Within ωB97X-D3(BJ), the gas-phase protolysis TaBr5 + N2H4 → Ta(NH2NH)Br4 + HBr is found to have a Ta-N distance (new bond, first product) of 1.95 Å, a Ta–N Mayer bond order in the first product (new bond) of 1.62, a Hirshfeld partial charge on the Ta atom of the first product of 0.50 e, a H-Br bond length in the second product (bond formed by the reaction) of 1.42 Å and a MBO of the newly formed H–Br bond in product 2 of 0.99.
gaseous Ta(NtBu)⁺ (singlet, cation of: (tert-butylimido)tantalum) was studied in ωB97X-D3(BJ) (remark: a ground state's spin is unsure), where its Ta–N separation equals 1.696 Å.
Within ωB97X-D3(BJ), gaseous Ta(NtBu)(OH)2⁻ (singlet, anion of: (tert-butylimido)dihydroxotantalum) is found to have a Ta–N separation of 1.792 Å, a distance between the central Ta atom and a coordinating O atom of 1.958 Å, a ∠N–Ta–O of 119 deg and a bond angle ∠(O–Ta–O) of 122 deg.
gaseous Ta(NtBu)Cl3 (name: (tert-butylimido)trichlorotantalum) was studied in ωB97X-D3(BJ), where its Ta–N separation equals 1.734 Å, its distance between the central Ta atom and a coordinating Cl atom equals 2.296 Å, its bond angle ∠(Cl–Ta–Cl) equals 112 deg and its ∠Cl–Ta–N equals 107 deg.
the second transition state in the aqueous cleavage of the Ta-N bond of TaO(OH)2-NHTaO(OH)2 (a cluster model of the oxidised surface of a nitride of Ta) by HF (3 further explicit waters, etchant at 1 mol/L, a path on which the metal first binds the new group; at this point: Ta-N breaks) was studied in B3LYP-D4/C-PCM, where its Ta–N(leaving group) distance equals 3.325 Å and its magnitude of the imaginary frequency ν‡ equals 42 cm-1.
the intermediate in the aqueous cleavage of the Ta-N bond of TaO(OH)2-NHTaO(OH)2 (a cluster model of the oxidised surface of a nitride of Ta) by F⁻ (3 further explicit waters, etchant at 1 mol/L, a path on which the metal first binds the new group; at this point: with the bond whole and a new group other than water on the metal) was studied in B3LYP-D4/C-PCM, where its Ta–N(leaving group) distance equals 2.258 Å, its new-bond length d(Ta–F) equals 1.991 Å and its entering group–reaction centre–leaving group bond angle equals 84 deg.
Within PBE0-D3(BJ), gaseous Ta(NtBu)Me3 is found to have a distance from the central Ta to the ligand N atom of 1.751 Å, a distance from the central Ta to the ligand C atom of 2.153 Å, an intrinsic atomic orbital charge on the central Ta of 1.43 e and a net Bader charge on the Ta center of 2.37 e.
the transition state of the gas-phase ligand exchange Ta((CH3)3CN)(N(CH3)2)3 + AlH3 → TaH((CH3)3CN)(N(CH3)2)2 + AlH2(N(CH3)2) (singlet path, step 2 of 2) was studied in ωB97X-D3(BJ), where its r(Ta–N) of the scissile bond equals 2.25 Å, its Ta-N Mayer bond order (bond broken by the reaction) equals 0.49, its r(Al–H) of the scissile bond equals 1.93 Å, its Al-H Mayer bond order (bond broken by the reaction) equals 0.30, its r_Ta–H (bond formed during the reaction) equals 1.86 Å and its Mayer bond index of the Ta-H bond that the reaction creates equals 0.67.
Within B3LYP-D4/C-PCM, the intermediate in the aqueous cleavage of the Ta-N bond of TaO(OH)2-NHTaO(OH)2 (a cluster model of the oxidised surface of a nitride of Ta) by HF with H3O⁺ (3 further explicit waters, etchant at 1 mol/L, its parts already together, a path on which the metal first binds the new group; at this point: with the bond whole and a new group other than water on the metal) is found to have a Ta–N(leaving group) distance of 2.267 Å, a new-bond length d(Ta–F) of 1.976 Å and an entering group–reaction centre–leaving group bond angle of 79 deg.